First-principles data

ωB97M-V//ωB97X-D3(BJ) run on AsCl(NiPr2) + Cl⁺ + 2e⁻ channel in the electron ionization of gas-phase AsCl2(NiPr2) (remark: not checked against measurements) finished: thermodynamic threshold energy at 0 K = 16.33 eV